formula; space group; case; theory; remark; formation energy [eV]
LiNb4O6; Pmmm, No. 47; neutral missing Nb atom (site 1 of 3), 33-atom simulation cell, with respect to the elemental phases; DFT (r2SCAN); -; 2.8
ordered GaP0.875As0.125; Cm, No. 8; neutral missing P atom (site 7 of 7), 32-atom simulation cell, with respect to the elemental phases; DFT (PBEsol); doubtful: it relaxed to a cell whose proportions differ from the given one's by over 8%; 3.3
Pt3In8Ga; Pm-3m, No. 221; neutral In antisite on the Pt site, 24-atom simulation cell, with respect to the elemental phases; optB88-vdW; doubtful: it includes the strain energy of another functional's geometry; 2.4
Y3PdZn3Si2; P31m, No. 157; neutral missing Si atom, 27-atom simulation cell, with respect to the elemental phases; mBEEF; doubtful: it includes the strain energy of another functional's geometry; 2.0